Computed values

Feᵢ in quartz (SiO₂) in P3₂21, no. 154 (total magnetic moment 3 μB for q = -1 and 2 μB for q = -2, metastable configuration at q = -2) was studied in r2SCAN (remark: one vibration describes it poorly; such values missed their lab check), where its SHR in charge state -1, from the geometry of charge state -2 equals 31, its effective vibrational energy ħΩ of the charge -1 state along the -1/-2 configuration coordinate equals 29 meV, its effective vibrational energy ħΩ of the charge -2 state along the -1/-2 configuration coordinate equals 28 meV and its emission FWHM at 0 K for hole capture in charge state -2 equals 0.50 eV.
Agᵢ in β-Si₃N₄ in P6₃/m, no. 176 (N↑ − N↓ equivalent to 0 μB at q = -1 and 1 μB at q = -2) was studied in HISS (remark: one charge is never the lowest (negative U); one vibration describes it poorly; from an extrapolated curve; such values missed their lab check), where its SHR in charge state -2, from the geometry of charge state -1 equals 55.